With r2SCAN+rVV10, we obtain for ScTiRu2 (Fm-3m) a net magnetic moment μ of 0.00 μ_B/atom.

Calculations on Pb3Te4 (R-3m, No. 166) with r2SCAN+rVV10 yield a net magnetic moment μ of 0.00 μ_B/atom.

Calculations on lithium cyanamide (I4/mmm, No. 139) with DFT (r2SCAN) yield a net magnetic moment μ of 0.00 μ_B/atom.

Calculations on SnSe (Cmc21) with r2SCAN+rVV10 yield a net magnetic moment μ of 0.00 μ_B/atom.

With DFT (r2SCAN), we obtain for kyanite-type Al2GeO5 a net magnetic moment μ of 0.00 μ_B/atom.

Calculations on NiAs-type IrSn (P63/mmc) with DFT-PBE yield a net magnetic moment μ of 0.00 μ_B/atom.

With DFT (r2SCAN), we obtain for NiIn2 (Fm-3m, No. 225) a net magnetic moment μ of 0.00 μ_B/atom.

Calculations on NaLuO2 (Fd-3m, No. 227) with DFT (r2SCAN) yield a net magnetic moment μ of 0.00 μ_B/atom.

Calculations on scheelite-type hafnium germanate with DFT (r2SCAN) yield a net magnetic moment μ of 0.00 μ_B/atom.

Calculations on Hg7P4Cl6 (Pa-3) with r2SCAN+rVV10 yield a net magnetic moment μ of 0.00 μ_B/atom.

With DFT (r2SCAN), we obtain for Ba2ZnGe2OS6 (P-421m, No. 113) a net magnetic moment μ of 0.00 μ_B/atom.

Calculations on AcRhZn (Pnma) with DFT (r2SCAN) yield a net magnetic moment μ of 0.00 μ_B/atom.

With r2SCAN+rVV10, we obtain for La4C2Br5 (Immm, No. 71) a net magnetic moment μ of 0.00 μ_B/atom.

With r2SCAN+rVV10, we obtain for rock-salt scandium phosphide (Fm-3m, No. 225) a net magnetic moment μ of 0.00 μ_B/atom.

Calculations on Pd5TlAs (P4/mmm, No. 123) with DFT (r2SCAN) yield a net magnetic moment μ of 0.00 μ_B/atom.

With DFT (r2SCAN), we obtain for La2ZrSe5 (Pnma, No. 62) a net magnetic moment μ of 0.00 μ_B/atom.

With r2SCAN+U, we obtain for La2CeNiO6 (P4/mmm, No. 123) a net magnetic moment μ of 0.00 μ_B/atom.

With DFT (r2SCAN), we obtain for KNaLaTaO5 (P4/nmm, No. 129) a net magnetic moment μ of 0.00 μ_B/atom.

Calculations on CsSb4O6Cl (P6/mmm, No. 191) with vdW-DF3-opt2 yield a net magnetic moment μ of 0.00 μ_B/atom.

With DFT (r2SCAN), we obtain for ErPt (Cmcm, No. 63) (remark: 4f moments left out) a net magnetic moment μ of 0.00 μ_B/atom.

Calculations on Ca2PN3 (Cmc21, No. 36) with DFT (r2SCAN) yield a net magnetic moment μ of 0.00 μ_B/atom.

With DFT (r2SCAN), we obtain for RbPd2P2 (P4/mmm, No. 123) a net magnetic moment μ of 0.00 μ_B/atom.

Calculations on lanthanum silver oxysulfide (P4/nmm, No. 129) with r2SCAN+rVV10 yield a net magnetic moment μ of 0.00 μ_B/atom.

Calculations on BeSiAs2 (Pmc21, No. 26) with r2SCANh yield a net magnetic moment μ of 0.00 μ_B/atom.